Simulation summary

1. 1T-SnS₂, +0.8% strain applied along the [112̄0] axis: r2SCAN+D3(BJ) volume 23.1 Å^3/atom